ordered Na0.75Li0.25Cl (#44) by OFR2 (remark: doubtful: the cell isn't fully relaxed) => mean atomic volume 24.2 Å³/atom
AlBP2 (#156), 3 GPa by r2SCAN => min. optical phonon freq. at Γ (imag. as negative) 133.6 1/cm, directionally averaged lattice thermal conductivity κL at room temperature 69.67 W/(m K), basal-plane (⊥ c) lattice thermal conductivity at room temperature 71.90 W/(m K), lattice thermal conductivity in the c direction at room temperature 65.21 W/(m K), average κL at room temperature (isotopically pure) 70.78 W/(m K)
ordered MgSe0.5S1.5 (#6) by r2SCAN => theoretical density 2.867 g/cm^3, ⟨dNN⟩ 2.294 Å, cell length a 5.207 Å, lattice parameter b 4.007 Å, unit cell dimension c 6.562 Å, lattice angle β of the conventional cell 108.8 °
InAl5Sb6 (C222) by PBEsol => transverse sound velocity vt of the polycrystalline aggregate 2.457 km s⁻¹, Debye temperature derived from elastic moduli 261.8 K
Rh-Y compound RhY (#221), using the RhIn cell parameters by LDA => calculated band-gap energy 0.00 eV
ordered In0.2Ga0.8Bi (#119) by r²SCAN+SOC => electronic DOS in a window of about ±0.2 eV centered on the Fermi energy 0.116 states/eV per atom
Sr-Ag-Zn-Hg compound Sr2Ag8ZnHg (#187) by HSE06 => electronic DOS in a window of about ±0.4 eV centered on the Fermi energy 0.323 states/eV per atom
Cu-Pt compound CuPt4 (#87), -1.6% (001) biaxial strain by HSE06 => electronic DOS in a window of about ±0.2 eV centered on the Fermi energy 0.763 states/eV per atom, strain-induced change in total energy 3.564 meV/atom, mean in-plane stress (negative in compression) -1.596 GPa